Simulation summary

Cs3PbMn2Br9 (P-3m1) by HSE06 hybrid DFT -> computed least direct gap 4.01 eV, computed band gap with spin-orbit coupling 3.11 eV